rev-vdW-DF2 run on Cu_Si in RhSi(011) (MnP type, Si termination, depth 4.2 Å), c > a > b cell setting (remark: this method missed its lab check on pure metals) finished: Cu_Si defect formation energy with chemical potentials from solid Cu and solid Si = 2.44 eV
r2SCAN+rVV10 on rescaled rev-vdW-DF2 geometries run on Ti in place of one Ta atom 3.3 Å below the Si-terminated TaSi2(10-12) surface (remark: the same calculation in rev-vdW-DF2 missed its lab check on pure metals) finished: Ti_Ta defect formation energy with chemical potentials from solid Ti and solid Ta = -0.27 eV, segregation energy relative to the equivalent site 4.2 Å below the surface (negative if this site is favored) = -0.09 eV
BEEF-vdW on rescaled rev-vdW-DF2 geometries run on Si-terminated tetragonal WSi2(112) with one W atom 5.1 Å below the surface replaced by B, boron relaxes away from the ideal site (remark: the same calculation in rev-vdW-DF2 missed its lab check on pure metals) finished: E_subst for B replacing W, with μ(B) = E(BH3, gas) − (3/2)E(H2, gas) and μ(W) = E(solid W) per atom = 3.71 eV
rev-vdW-DF2 run on Zr in place of one Si atom 0.5 Å below the Si-terminated tetragonal MoSi2(112) surface, Zr relaxes off the site (remark: this method missed its lab check on pure metals) finished: Zr_Si defect formation energy with chemical potentials from solid Zr and solid Si = -0.17 eV, segregation energy relative to the equivalent site 4.4 Å below the surface (negative if this site is favored) = -1.39 eV
rev-vdW-DF2 run on Ga-doped Ir(100) (one substitutional Ga in the topmost layer) (remark: this method missed its lab check on pure metals; the real surface reconstructs, unlike this one) finished: E_subst for Ga replacing Ir, with μ(Ga) = E(GaH3, gas) − (3/2)E(H2, gas) and μ(Ir) = E(solid Ir) per atom = -2.90 eV, segregation energy relative to the equivalent site 3.8 Å below the surface (negative if this site is favored) = -1.22 eV
RPBE on rescaled rev-vdW-DF2 geometries run on Sn substituting for one Al atom in the outermost atomic layer of Al-terminated θ-CuAl2(001) (remark: the same calculation in rev-vdW-DF2 missed its lab check on pure metals) finished: energy to substitute tin for aluminum, with solid α-tin and solid aluminum as reservoirs = -0.19 eV, segregation energy relative to the equivalent site 4.7 Å below the surface (negative if this site is favored) = -0.97 eV
RPBE on rescaled rev-vdW-DF2 geometries run on Si in place of one Ru atom in the top plane of the Ru(10-11) surface (remark: the same calculation in rev-vdW-DF2 missed its lab check on pure metals) finished: Si_Ru defect formation energy with chemical potentials from solid Si and solid Ru = -1.71 eV, segregation energy relative to the equivalent site 4.4 Å below the surface (negative if this site is favored) = -1.30 eV
rev-vdW-DF2 run on single Mo-for-Si substitution 2.5 Å under the mixed Ni–Si termination of NiSi(111), c > a > b cell setting (remark: this method missed its lab check on pure metals; a whole plane shifted sideways, so it may depend on the slab's size) finished: Mo_Si defect formation energy with chemical potentials from solid Mo and solid Si = 2.23 eV, segregation energy relative to the equivalent site 4.9 Å below the surface (negative if this site is favored) = -0.45 eV
r2SCAN+rVV10 on rescaled rev-vdW-DF2 geometries run on W in place of one Si atom in the top plane of the Si-terminated NbSi2(10-12) surface, W relaxes off the site (remark: the same calculation in rev-vdW-DF2 missed its lab check on pure metals) finished: W_Si defect formation energy with chemical potentials from solid W and solid Si = 3.31 eV, segregation energy relative to the equivalent site 4.1 Å below the surface (negative if this site is favored) = 0.78 eV
r2SCAN+rVV10 on rescaled rev-vdW-DF2 geometries run on one bromine atom incorporated on the aluminum sublattice of NiAl at 2.1 Å below the Al/Ni-terminated (110) face (remark: the same calculation in rev-vdW-DF2 missed its lab check on pure metals) finished: formation energy of substitutional Br on the Al site relative to HBr(g) − 1/2 H2(g) and Al(s) = 4.83 eV, segregation energy relative to the equivalent site 4.2 Å below the surface (negative if this site is favored) = -0.12 eV
rev-vdW-DF2 run on one Mo atom filling a monovacancy 4.6 Å beneath the Pt(111) surface (remark: this method missed its lab check on pure metals) finished: Mo_Pt defect formation energy with chemical potentials from solid Mo and solid Pt = -1.83 eV
rev-vdW-DF2 run on Ge in place of one Co atom 1.9 Å below the ferromagnetic Co(0001) surface (remark: this method missed its lab check on pure metals) finished: formation energy of substitutional Ge on the Co site, referenced to solid Ge and ferromagnetic solid Co = -0.06 eV, segregation energy relative to the equivalent site 4.0 Å below the surface (negative if this site is favored) = 0.19 eV
RPBE on rescaled rev-vdW-DF2 geometries run on one N atom filling a monovacancy 3.1 Å beneath the W(100) surface, nitrogen relaxes away from the ideal site (remark: the same calculation in rev-vdW-DF2 missed its lab check on pure metals) finished: E_subst for N replacing W, with μ(N) = E(NH3, gas) − (3/2)E(H2, gas) and μ(W) = E(solid W) per atom = 3.24 eV, segregation energy relative to the equivalent site 4.6 Å below the surface (negative if this site is favored) = -0.05 eV
BEEF-vdW on rescaled rev-vdW-DF2 geometries run on Mg_Pt defect 1.0 Å beneath the Si-terminated (011) surface of PtSi, lattice parameters b < a < c, Mg moves off the lattice site on relaxation (remark: the same calculation in rev-vdW-DF2 missed its lab check on pure metals) finished: Mg_Pt defect formation energy with chemical potentials from solid Mg and solid Pt = 0.81 eV, segregation energy relative to the equivalent site 4.0 Å below the surface (negative if this site is favored) = -0.76 eV
rev-vdW-DF2 run on Ag in place of one Rh atom in the top plane of the Rh(111) surface (remark: this method missed its lab check on pure metals) finished: Ag_Rh defect formation energy with chemical potentials from solid Ag and solid Rh = 0.04 eV, segregation energy relative to the equivalent site 4.3 Å below the surface (negative if this site is favored) = -1.15 eV
rev-vdW-DF2 run on Ge in place of one Ti atom 1.0 Å below the Si-terminated C54-TiSi2(111) surface, axes a < b < c, Ge relaxes off the site (remark: this method missed its lab check on pure metals; the clean surface is partly reconstructed) finished: Ge_Ti defect formation energy with chemical potentials from solid Ge and solid Ti = 2.22 eV, segregation energy relative to the equivalent site 4.7 Å below the surface (negative if this site is favored) = -2.05 eV
BEEF-vdW on rescaled rev-vdW-DF2 geometries run on Al substituting for one Co atom in the top layer of Co/Si-terminated CoSi2(110) (remark: the same calculation in rev-vdW-DF2 missed its lab check on pure metals) finished: formation energy of substitutional Al on the Co site, referenced to solid Al and ferromagnetic solid Co = 0.69 eV, segregation energy relative to the equivalent site 3.8 Å below the surface (negative if this site is favored) = -1.55 eV
RPBE on rescaled rev-vdW-DF2 geometries run on one zirconium atom incorporated on the aluminum sublattice of Al3Sc at 4.9 Å below the Al/Sc-terminated (111) face (remark: the same calculation in rev-vdW-DF2 missed its lab check on pure metals) finished: Zr_Al defect formation energy with chemical potentials from solid Zr and solid Al = 1.03 eV
rev-vdW-DF2 run on N substituting for one Al atom at a depth of 4.0 Å in Al-terminated Al3Ta(110), nitrogen relaxes away from the ideal site (remark: this method missed its lab check on pure metals) finished: E_subst for N replacing Al, with μ(N) = E(NH3, gas) − (3/2)E(H2, gas) and μ(Al) = E(solid Al) per atom = 1.69 eV
r2SCAN+rVV10 on rescaled rev-vdW-DF2 geometries run on one ruthenium atom replacing a host atom 2.0 Å beneath the (111) face of ferromagnetic nickel (remark: the same calculation in rev-vdW-DF2 missed its lab check on pure metals) finished: formation energy of substitutional Ru on the Ni site, referenced to solid Ru and ferromagnetic solid Ni = 0.47 eV, segregation energy relative to the equivalent site 4.0 Å below the surface (negative if this site is favored) = 0.00 eV
BEEF-vdW on rescaled rev-vdW-DF2 geometries run on Sb in place of one Al atom in the top plane of the Al/Rh-terminated RhAl(110) surface (remark: the same calculation in rev-vdW-DF2 missed its lab check on pure metals) finished: E_subst for Sb replacing Al, with μ(Sb) = E(SbH3, gas) − (3/2)E(H2, gas) and μ(Al) = E(solid Al) per atom = -1.40 eV, segregation energy relative to the equivalent site 4.3 Å below the surface (negative if this site is favored) = -2.83 eV
r2SCAN+rVV10 on rescaled rev-vdW-DF2 geometries run on Cl in place of one Mo atom 5.2 Å below the Mo(111) surface (remark: the same calculation in rev-vdW-DF2 missed its lab check on pure metals) finished: formation energy of substitutional Cl on the Mo site relative to HCl(g) − 1/2 H2(g) and Mo(s) = 4.38 eV
BEEF-vdW on rescaled rev-vdW-DF2 geometries run on single Ge-for-Co substitution 0.2 Å under the mixed Al–Co termination of CoAl(110) (remark: the same calculation in rev-vdW-DF2 missed its lab check on pure metals) finished: formation energy of substitutional Ge on the Co site, referenced to solid Ge and ferromagnetic solid Co = 0.25 eV, segregation energy relative to the equivalent site 4.1 Å below the surface (negative if this site is favored) = -2.50 eV
rev-vdW-DF2 run on Mo_Ir defect 0.6 Å beneath the Si-terminated (011) surface of IrSi, c > a > b cell setting (remark: this method missed its lab check on pure metals) finished: Mo_Ir defect formation energy with chemical potentials from solid Mo and solid Ir = 1.58 eV, segregation energy relative to the equivalent site 3.5 Å below the surface (negative if this site is favored) = 0.29 eV
BEEF-vdW on rescaled rev-vdW-DF2 geometries run on Ag_Ru defect 4.3 Å beneath the Al-terminated (100) surface of RuAl (remark: the same calculation in rev-vdW-DF2 missed its lab check on pure metals) finished: Ag_Ru defect formation energy with chemical potentials from solid Ag and solid Ru = 0.72 eV
RPBE on rescaled rev-vdW-DF2 geometries run on one Cl atom filling a monovacancy 2.2 Å beneath the Ti(0001) surface, chlorine relaxes away from the ideal site (remark: the same calculation in rev-vdW-DF2 missed its lab check on pure metals; magnetic, but relaxed without spin; a whole plane shifted sideways, so it may depend on the slab's size; metastable, as a structure with a displaced host atom lies lower) finished: formation energy of substitutional Cl on the Ti site relative to HCl(g) − 1/2 H2(g) and Ti(s) = 1.61 eV
r2SCAN+rVV10 on rescaled rev-vdW-DF2 geometries run on one titanium atom incorporated on the cobalt sublattice of CoSi at 0.1 Å below the Co/Si-terminated (100) face (remark: the same calculation in rev-vdW-DF2 missed its lab check on pure metals; the slab may have a lower magnetic state; the clean slab may be magnetic) finished: formation energy of substitutional Ti on the Co site, referenced to solid Ti and ferromagnetic solid Co = 0.15 eV
r2SCAN+rVV10 on rescaled rev-vdW-DF2 geometries run on one Br atom filling a monovacancy 2.2 Å beneath the Ta(110) surface (remark: the same calculation in rev-vdW-DF2 missed its lab check on pure metals) finished: formation energy of substitutional Br on the Ta site relative to HBr(g) − 1/2 H2(g) and Ta(s) = 2.81 eV, segregation energy relative to the equivalent site 4.6 Å below the surface (negative if this site is favored) = 0.39 eV
r2SCAN+rVV10 on rescaled rev-vdW-DF2 geometries run on single O-for-Ir substitution 4.4 Å under the mixed Al–Ir termination of IrAl(110), oxygen relaxes away from the ideal site (remark: the same calculation in rev-vdW-DF2 missed its lab check on pure metals) finished: substitutional formation energy E_f (μ_O from gaseous H2O minus H2, μ_Ir from bulk solid Ir) = 2.57 eV